a-InGaZnO4, O atom (bonded to 2 In and 1 Ga; 2.88 Å from the defect) at an O vacancy holding one H (charge -1; as H on metal; the missing O was bonded to 3 In and 1 Ga; nearest metals In at 1.6 Å, In at 1.8 Å, In at 2.2 Å, Zn at 3.5 Å and Ga at 3.6 Å)
functional: HSE06 on r2SCAN geometries
remark: such values missed their lab check; a learned potential made the glass; metals trap two of the electrons, and in HSE06 such forms are almost never as stable as charge +1
¹⁷O NMR quadrupolar coupling parameter C_Q: 4.34 MHz